Calculated properties

We ran r²SCAN ΔSCF on r²SCAN+rVV10 geometries on a surface Pt atom (bonded to 9 Pt, and to Al of the adsorbate; 0.1 Å above the adsorbate-free surface's top heavy atom; one of 2 alike) beside the adsorbed product of the step AlMe2(OiPr) → AlMe(OiPr)* + Me* on bare Pt(111) surface (coverage 0.94 × 10¹⁴ cm⁻²) (remark: its lab check passed, but had no case like this; the program warned about the relaxation's electronic state; the product may have lower forms) and found that its Pt 4f7/2 BE (vs. EF, one-point calibration to experiment) is 71.09 eV, its Pt 4f7/2 binding energy shift relative to the substrate peak is 0.02 eV, its initial-state contribution to the Pt 4f7/2 core-level shift relative to the substrate peak is -0.33 eV and its final-state contribution to the Pt 4f7/2 core-level shift relative to the substrate peak is 0.35 eV.